With HSE06 on r2SCAN geometries, we obtain for bulk AlN (P63mc) in which germanium occupies 2.78% of the aluminum positions (impurity density 1.3×10²¹ cm⁻³) (periodic array of neutral dopants, at the undoped r2SCAN lattice, no spin-orbit coupling) (remark: not checked against measurements) a theoretical mean energy of the minority-spin Ge s level in the gap (above the valence band edge) of 5.57 eV, a theoretical bottom of the minority-spin Ge s level in the gap (above the valence band edge) of 5.57 eV, a theoretical top of the minority-spin Ge s level in the gap (above the valence band edge) of 5.57 eV, a filling of the minority-spin Ge s level in the gap of 0.0 % and a share on Ge of the minority-spin Ge s level in the gap of 34 %.